First-principles data

Compound & Space group & Method & Remark & Result \\
\hline
ZrSnO4 & No. 65 & HSE06 & without LO-TO splitting & ω_max(Γ) 775 cm⁻¹ \\
RhZn6 & No. 15 & r²SCAN & - & ω_p,mid/ω_p,max (principal values) 0.95; solar absorptance α_s (flat surface) 36 %; light transmittance τ_v of a layer of thickness 10 nm under daylight illumination 24 %; −ε_1/ε_2 at 633 nm 0.11; reflectance at 633 nm 54 %; difference in reflectivity between polarization directions at a wavelength of 633 nm 10 points \\